According to LAK with a full core hole on r2SCAN geometries, an O atom (of a hydroxyl; neighbours Ga at 1.87 Å (which has 4 O), In at 2.20 Å (5 O); H at 0.975 Å; 0.97 Å from the defect) at interstitial H (charge +1; as a hydroxyl; nearest metals Ga at 2.4 Å, In at 2.6 Å, Ga at 2.7 Å, Zn at 2.9 Å and Ga at 3.2 Å) in amorphous indium gallium zinc oxide with an atomic ratio of In:Ga:Zn = 1:3:2 (remark: such values missed their lab check; a learned potential made the glass) has a shift in the O K-edge absorption threshold with respect to the same atom without the defect of 2.40 eV and an O K-edge XAS spectral centroid relative to that of the same atom in the absence of the defect of 1.22 eV.
According to HISS, O interstitial near SiO2 on both polar faces of Al0.25Ga0.75N (5.7 Å into the amorphous SiO2 from interface 2, the N face, (000-1), of Al0.25Ga0.75N against SiO2, bonded to 1 O + 1 Si at charge +1, bonded to 1 Ga + 1 Si at charge -2, Fermi level at the VBM of Al0.25Ga0.75N, against O2 molecules) (remark: one site in one model; not checked against measurements) has an E_form(q = +1) of 0.66 eV and an E_form(q = 0) of 1.41 eV.
At the r2SCAN meta-GGA level, an O atom (bonded to 3 In and 1 Zn; 2.93 Å from the defect) at interstitial H (charge -1; as H on metal; nearest metals Zn at 1.9 Å, In at 2.0 Å, Zn at 2.1 Å, Zn at 2.8 Å and In at 3.3 Å) in non-crystalline In-Zn oxide of metal composition In:Zn = 2:1 (remark: not checked against measurements; a learned potential made the glass; usually not the lowest form at this charge; without the cell's charged background, about 0.2 eV higher per unit of positive charge; with the core hole its sign may differ) shows an O 1s XPS binding energy shift (initial-state approximation) referenced to the mean of all O sites in the defect-free film of -0.34 eV and an initial-state O 1s core-level binding energy shift relative to the same atom in the defect-free structure of -0.08 eV.
At the r2SCAN+rVV10 level, CF4 on clean InP(110) (molecularly adsorbed at 0.68 per nm²) shows an E_def,surf of 0.00 eV, an adsorbate preparation energy of 0.01 eV, a ΔE_int of the deformed adsorbate and slab of -0.26 eV, an Ec^nl contribution to E_ads of -0.16 eV, a ΔZPE_ads of 0.01 eV and a harmonic wavenumber of the highest-frequency adsorbate mode of 1258 cm-1.
According to r2SCAN ΔSCF, the nearest metal to an H on metal at an O vacancy holding one H (charge +1) in amorphous indium gallium zinc oxide with an atomic ratio of In:Ga:Zn = 3:1:1 (remark: not checked against measurements; a learned potential made the glass) has a 1σ spread of the Zn 2p core-level binding-energy shift over 6 sites where that atom is Zn of 0.24 eV.
According to HISS, As on Si's site with added H near the interface of SiO2 on Si0.75Ge0.25(001) strained to Si (3.5 Å into the Si0.75Ge0.25 from interface 1) (remark: one site in one model; shallow levels aren't counted; the passivant doesn't stay bonded at the defect; its depth differs with its charge) has a lowest-energy charge state with the Fermi level at the Si0.75Ge0.25 valence band edge of 1 e and a favored charge state under n-type-limit conditions, EF = EC of Si0.75Ge0.25 of 0.00 e.
At the BEEF-vdW on rev-vdW-DF2 geometries level, an ordered monolayer of the carboxylic acid C5H10O2 (R-COOH → RCOO* + H*, R = butyl, H* on a surface anion) on clean Cu2O(111) (remark: not checked against measurements; a non-stoichiometric surface may be more stable; a small difference, which magnifies errors; at one density or more, not every molecule is bonded to the surface; at one density or more, protons moved, so the layer isn't quite the equation's product; at one density or more, includes a rearrangement of the surface) shows a ΔE per added molecule (3.23 → 4.84 molecules/nm², ΔE < 0 favorable) of -0.6 eV.
At the RPBE//r2SCAN+rVV10 level, the ligand transfer F* + SiBr(CH3)3 → Br* + SiF(CH3)3, which hands Br to a top Zn atom (originally bonded to 4 F and 1 O) on fluorinated (10-10)-oriented wurtzite ZnO, fluorine areal density 11.9×10¹⁴ cm⁻² (periodic surface cell, 1.34 nm² in area) (remark: r2SCAN+rVV10 missed its lab check on barriers; the barrier may be largely the molecule's release from another site; the surface is metastable, as it has a lower form) shows an energy barrier from the adsorbed state of 1.34 eV, a transition-state energy vs. reactants at infinite separation of 1.15 eV and an energy barrier of the back reaction from the adsorbed products of 0.90 eV.
According to ωB97M-V/SMD//B3LYP-D4, the aqueous cleavage of the B-O bond of B(OH)2-OSi(OH)3 (a cluster model of borosilicate glass) by HF2⁻ (no further explicit waters, etchant at 1 mol/L, associative path) (remark: this method missed its lab check; with so few waters the separated reactants lie too high, so the etchant seems too reactive) has an electronic energy of the reactant complex relative to the isolated reactants of -60.1 kJ/mol, an electronic energy ΔE of transition state 1 (hydrogen transfer and B–F bond formation) referenced to the free reactants of -27.4 kJ/mol, an electronic energy ΔE of the addition intermediate referenced to the free reactants of -62.2 kJ/mol, an electronic energy of the second transition state (B–O bond breaking with hydrogen transfer) with respect to the isolated reactants of 1.4 kJ/mol and a relative electronic energy of the product complex (separated reactants set to zero) of -87.0 kJ/mol.
According to harmonic transition-state theory on rev-vdW-DF2, the bond-breaking step (CH3)2NNH2* → CH3N(CH2)NH2* + hydrogen adatom on iridium (111) with a preadsorbed CO density of 7.8 nm⁻² (slab area 1.03 × 10⁻¹⁴ cm² per cell) (remark: this method missed its lab check on clean surfaces' barriers; the layer rearranges into a higher form than its reference, and a lower one may exist; may be too fast, as any rise to the separated fragments isn't counted) has a log10(kf/s⁻¹) at 200 °C of 2.5, a log10(kf/s⁻¹) at 300 °C of 4.3 and a log10(kf/s⁻¹) at 400 °C of 5.6.
At the rev-vdW-DF2 level, atomic O adlayer on Rh(100) (slab area 1.16 × 10⁻¹⁴ cm² per cell) (remark: the surface itself rearranges) shows a φ (coverage 5.2 nm⁻²) of 5.73 eV, a Δq_Bader per adsorbate (mean, negative for electron gain) at 5.2 nm⁻² of -0.76 e, a φ (coverage 7.7 nm⁻²) of 6.13 eV, a Δq_Bader per adsorbate (mean, negative for electron gain) at 7.7 nm⁻² of -0.73 e, a φ (coverage 10.3 nm⁻²) of 6.60 eV and a Δq_Bader per adsorbate (mean, negative for electron gain) at 10.3 nm⁻² of -0.70 e.
At the r2SCAN+rVV10 level, N2 adsorbate on the (110) face of fluorinated rutile SnO2, 4.7 terminal F/nm² and 4.7 bridging F/nm² (molecularly adsorbed at 0.78 per nm²) shows a Bader charge on the adsorbate (net, positive for electron loss) of 0.01 e and a vacuum level shift upon adsorption of -0.05 eV.
According to r2SCAN meta-GGA, cubic SrTiO3 (Pm-3m) with Zr on 12.5% of the Ti sites (2.1×10²¹ cm⁻³) (periodic array of neutral dopants, at the undoped r2SCAN lattice, no spin-orbit coupling) (remark: not checked against measurements; forms that distort the whole host were lower) has an EV(doped) − EV(undoped) with the host cores aligned of -0.056 eV, a spectral weight PKm(k) of the valence band edge state of 99 %, a fraction of the valence band edge state on zirconium of 0.0 %, a doping-induced conduction band edge shift (aligned at the host cores) of 0.052 eV, a fraction of spectral weight preserved at the conduction band edge of 74 % and a CBM weight on Zr of 0.7 %.
According to HSE06 hybrid DFT, self-trapped holes (a peroxide at charge +2) in amorphous Ga-Zn oxide (Ga:Zn = 1:1) (localized within a few Å of an O site at the valence band maximum, originally coordinated by one Ga (1.85 Å) and two Zn (1.92, 2.04 Å)) (remark: a learned potential made the glass; not checked against measurements, and a related check on crystals missed; one site in one model) has a (+2/0) defect level below the bottom of the conduction band of 2.07 eV and a (+2/0) defect level above the top of the valence band of 1.07 eV.
According to DD-PBE0 on HSE06 geometries, Ag_Zr in monoclinic ZrO2 (charge -2, spin 1/2, about C1 symmetry, nucleus: Zr with 7 O at 1.97 to 2.28 Å, 3.84 Å from the atom with the most spin) (remark: not checked against measurements; the sign means little, as η is near 1) has a quadrupolar coupling constant of ⁹¹Zr of 31.0 MHz.
At the r2SCAN+rVV10 on rescaled PBEsol geometries level, a kink in the step along [001] on the (110) surface of W in Im-3m (unreconstructed, from the vicinal (14 7 -1) surface with kinks 11.0 Å apart and terraces 6.7 Å wide) (remark: this method missed its lab check; not converged with the slab's thickness or the k-mesh; negative in at least one functional, perhaps from numerical error or the kinks' interaction) shows a kink energy of -10 meV.
According to binary-encounter-Bethe (BEB) theory on G0W0 levels//ωB97X-D3(BJ), gaseous MeNHNH2 (name: methylhydrazine) (remark: not checked against measurements) has a total ionisation cross section σ_ion for 70 eV electrons of 8.41 Å², a total ionisation cross section σ_ion for 100 eV electrons of 8.28 Å², a total ionisation cross section σ_ion for 200 eV electrons of 6.67 Å², a total ionisation cross section σ_ion for 500 eV electrons of 3.95 Å² and a total ionisation cross section σ_ion for 1000 eV electrons of 2.40 Å².
At the harmonic transition-state theory on r2SCAN+rVV10//rev-vdW-DF2 level, the dissociation step *RuO(OH) → *RuO + *OH on the (110) facet of RuAl terminated by both Al and Ru (remark: the same calculation in rev-vdW-DF2 missed its lab check on barriers; the slab's lower magnetic state isn't used) shows a log10(kf/s⁻¹) at 200 °C of 7.2, a log10(kf/s⁻¹) at 300 °C of 8.2, a log10(kf/s⁻¹) at 400 °C of 8.9 and a log10 kb (s⁻¹ per site, unit coverages) at 300 °C of 9.5.
According to GGA-PBEsol, Zr diffusion along the Σ3 (111)[1-10] symmetric tilt grain boundary in fcc Cu (remark: the same calculation in r2SCAN missed its lab check) has an Arrhenius activation energy for diffusion along [1-10], including any point-defect formation term of 1.62 eV, an Arrhenius activation energy for diffusion along [11-2], including any point-defect formation term of 1.62 eV, an activation energy in the easiest direction minus the bulk value of -0.05 eV and a Qgb − Qv + E_seg (minimum over directions, E_seg < 0 for segregation) of 0.00 eV.
According to r2SCAN+rVV10, the etch step (*Ge)(*Si)(*SiF)SiF + F(g) → Si-F-Si, with the radical bridging the two atoms whose bond has parted (F• breaking the Si-Si dimer bond; Ge in place of one of the site's Si neighbours) on Si(100)-(2×1) passivated with one F per dimer atom (two per dimer) (periodic surface cell, 1.18 nm² in area) (remark: not checked against measurements; the product isn't quite the equation's) has a best-site reaction energy, ΔEr, with the separated reactants as the zero of energy of -4.07 eV.
According to rev-vdW-DF2, the elementary step SiH3Cl* → SiH2Cl* + H* at the Si/Ti-terminated (0001) surface of Ti5Si3 (remark: the saddle has no imaginary mode on a rigid slab; the program warned about an electronic state; the barrier may be too low, as DFT didn't follow the whole path; it probably has a faster way to split) has a Si-H bond length in the transition state (breaking bond) of 2.16 Å, a Q_ads^TS (Bader, net) of -1.24 e and a ΔZPE‡ (forward) of -0.07 eV.
At the LAK on r2SCAN geometries level, an In atom (neighbours O at 2.00, 2.06, 2.08 and 2.09 Å; nearest metal Zn at 3.03 Å; 2.82 Å from the defect) at an O vacancy with one H 3.5 Å away (charge 0; as H on metal; the missing O was bonded to 3 In; the metals nearest to the vacant site are In at 2.0 Å, In at 2.3 Å, In at 2.5 Å, In at 2.8 Å and Zn at 3.4 Å) in amorphous indium gallium zinc oxide with an atomic ratio of In:Ga:Zn = 5:1:6 (remark: not checked against measurements; a learned potential made the glass; it may ionize in a larger cell; the isotropic part lacks core polarization; this form is never the stable one in HSE06) shows an a_iso(¹¹⁵In) of 25.0 MHz, a smallest-magnitude principal value of the ¹¹⁵In hyperfine tensor of 21.2 MHz, a principal value of A(¹¹⁵In) with the second-largest magnitude of 22.5 MHz and a ¹¹⁵In hyperfine coupling tensor principal component (largest in magnitude) of 31.4 MHz.
According to HSE06 hybrid DFT, Ag_Al in AlN (charge -1, spin 1/2, about C3v symmetry, nucleus: Al with 4 N at 1.86 to 1.91 Å, 1.86 Å from the atom with the most spin, mean of 3 alike) (remark: the isotropic part lacks core polarization) has a smallest-magnitude principal value of the ²⁷Al hyperfine tensor of -13.9 MHz, an intermediate-magnitude principal component of A(²⁷Al) of -15.0 MHz and a largest-magnitude principal value of the ²⁷Al hyperfine tensor of -15.6 MHz.
At the rev-vdW-DF2 level, adsorbed MoCl5 on the silicon-terminated (110) surface of Mo3Si already bearing 5.9 CH3 per square nanometer (slab area 1.35 × 10⁻¹⁴ cm² per cell) (remark: the layer rearranges into a higher form than its reference, and a lower one may exist) shows a Bader charge on the adsorbate (net) of -1.42 e, a ΔΦ_ads of 0.91 eV and a highest adsorbate normal-mode frequency (harmonic approximation) of 361 cm-1.
At the r2SCAN meta-GGA level, Nb_i in Ta4N3 in No. 139 (rock-salt (B1) derivative with ordered vacancies) shows a q_Bader(Nb) of 1.08 e, a μ(Nb) of 0 μ_B, a defect relaxation volume of 21.4 Å^3, a d_min(Nb-N) of 2.08 Å and a d_min(Nb-Ta) of 2.36 Å.
According to r2SCAN+rVV10//rev-vdW-DF2, the reaction Ni(tmeda)* → Ni* + tmeda* on Al-terminated Ni2Al3(10-11) (tmeda: tetramethylethylenediamine) (remark: this method puts whole depositions too far uphill) has an energy change of the surface reaction, each species adsorbed on its own of 0.38 eV.
At the r2SCAN+rVV10 level, a neutral Sn atom on Si's site in clean Si(001)-(2×1) surface, εxx = εyy = +3.0% (slab model with a 2.51 nm² lateral cell) shows an average distance from the tin atom in the uppermost atomic layer to the host atoms bonded to it of 2.70 Å, a bond length averaged over all bonds from a second-atomic-layer Sn atom to the host lattice of 2.61 Å, a mean Sn–host bond distance at a third-layer site between the dimer rows of 2.60 Å, a mean host–Sn bond length for substitutional Sn in the third atomic layer under a dimer row of 2.78 Å, a mean Sn–host bond length in the fourth atomic layer (between the dimer rows) of 2.59 Å and an average length of the Sn–host bonds in the fourth atomic layer, directly beneath a dimer row of 2.55 Å.
At the r2SCAN meta-GGA level, a Ga atom (bonded to 4 O; 2.99 Å from the defect) at an O vacancy (charge 0; the missing O was bonded to 2 In and 1 Ga; nearest metals In at 1.5 Å, Ga at 1.7 Å, Zn at 2.5 Å, In at 2.7 Å and Ga at 3.0 Å) in low-density amorphous InGaZnO4 (4.75 g/cm³) (remark: such values missed their lab check; a learned potential made the glass; includes a lasting rearrangement of the glass) shows a ⁷¹Ga quadrupole coupling constant (C_Q) of 11.8 MHz and a η (EFG) of 0.46.
According to r2SCAN-D4//ωB97X-D3(BJ), the reactant complex of the gas-phase abstraction Ru(CH2CHCHCH2)(PhEt) + F → Ru(cyclo[C(CHCH3)CHCHCHCHCH])(CH2CHCHCH2) + HF (doublet; PhEt: ethylbenzene) (remark: not checked against measurements) has a ΔH(298 K) relative to separated reactants of -259.9 kJ/mol.
At the r2SCAN ΔSCF level, Sr on La's site next to Y on La's site in hexagonal La2O3 in P-3m1 (charge -1, atom: Y with 7 O at 2.22 to 2.76 Å, part of the defect) (remark: such values missed their lab check, which had only other elements) shows a ΔEB(Y 3d) relative to Y_La (q = 0) of -0.17 eV, an Y 3d BE shift due to initial-state effects, relative to the Y-on-La defect at q = 0 of -0.17 eV and a final-state contribution to the Y 3d core-level shift relative to Y on the La site in charge state 0 of 0.00 eV.
At the r2SCAN+rVV10 level, the etch step (*N)2SiF2 + HF(g) + HF(g) → (*N)SiF3 + *NH + HF(g) (HF breaking the Si-N back bond, with a second HF as the proton's relay; once the site has reacted with 1 HF) on non-crystalline Si3N4 with surface concentrations [NH2] = 4.3 nm⁻² and [NH] = 4.3 nm⁻² (Si center, neighbors before reaction F (1.59 Å), F (1.60 Å), N (1.71 Å) and N (1.73 Å), scission of the 1.71 Å bond, 1.16 nm² cell) (remark: not checked against measurements; a better way to the gas may need less; its edge-sharing tetrahedra may be unusually reactive; one patch of a glass that a learned potential made; one site of one small amorphous model; the surface is metastable, as it has a lower form) shows an energy required to desorb the volatile reaction product of 0.52 eV.
According to RPBE-D3(0) on r2SCAN+rVV10 geometries, one Si atom on free-standing graphene with a trivacancy (remark: r2SCAN+rVV10 missed the one such barrier measured; bonds of the sheet break open; the top is no saddle, but the path's highest minimum; only between two bound sites, not for getting free; leaving the opening costs more; partly strain, at r2SCAN+rVV10's lattice constant) has a barrier to cross the sheet from the site where it first adsorbs of 0.00 eV.